First-principles data

Hf3Sb4ScTi4 in #107 by r²SCAN → formation energy from the elements -0.65 eV atom⁻¹
CoW2 in #65 by HSE06 (remark: without LO-TO splitting) → highest optical phonon frequency at Γ 265 cm^-1
TiCu3S4 in I-42m by r²SCAN → atomic volume 18.4 Å^3/atom
BaMgS2O8 in R-3 by GW (G0W0@HSE06) → calculated minimum direct band gap 9.715 eV
HfO4Sr2 in #55, +1.5% (001) biaxial strain by HSE06 → calculated minimum direct band gap 5.015 eV, elastic strain energy 5.072 meV per atom, average in-plane stress (σxx + σyy)/2 (tensile > 0) 3.571 GPa
C2Cr2Nb in #166, +1.5% axial strain in the [1-100] direction by AM05 → atomic volume 10.4 Å^3/atom
Al3As2GaP2 in #38 by r²SCAN → cell parameter a 3.939 angstrom, cell length b 7.876 angstrom, c 11.14 angstrom, volumetric mass density 3.484 g/cc, nearest-neighbor distance averaged over all atoms 2.397 angstrom, shortest Ga–X distance (X in the first shell) 2.389 angstrom
CSi2Sn in #42, +1.5% (010) biaxial strain by PET-OMAD-S (machine-learned potential) → lowest optical phonon frequency at Γ (imaginary shown as negative) 143.8 cm^-1